DFT results

GaBAsSb (Pmm2, #25)
functional: PBEsol
heat of formation: 0.18 eV per atom

Sr2LaRuO6 (R-3, #148)
functional: PBEsol+SOC
remark: not the ground state
largest on-site spin moment: 1.957 Bohr magnetons
maximum absolute local orbital moment: 0.031 Bohr magnetons